First-principles data

r2SCAN + one-dimensional multiphonon theory with HSE06 coupling gives the O vacancy (V<sub>O</sub>) in monoclinic hafnia [P2<sub>1</sub>/c, monoclinic] (4-coordinate O site, mean O–Hf bond length 2.20 Å, spin-only moments 1 μB (charge +1) and 0 μB (charge 0), charge +1 in a higher-lying local minimum) (remark: other routes probably dominate; such values missed their lab check badly, and real capture can be far faster) a direct MPE electron capture cross section at 300 K (initial charge +1) of 1.9e-15 cm².